MgCp2 adsorbed on bare AlN(10-10), molecular adsorption, coverage 1.08 nm⁻² by r²SCAN+rVV10 (remark: partly dissociated, with a bond stretched by over 18%) → minimum Mg-Al distance between adsorbate Mg and surface Al 2.62 angstrom, minimum C-Al distance between adsorbate C and surface Al 2.35 angstrom, minimum Mg-N distance between adsorbate Mg and surface N 2.12 angstrom, largest Mg-C bond length change upon adsorption 1.593 angstrom, maximum adsorption-induced C–C bond length change 0.031 angstrom, largest C-H bond length change upon adsorption 0.028 angstrom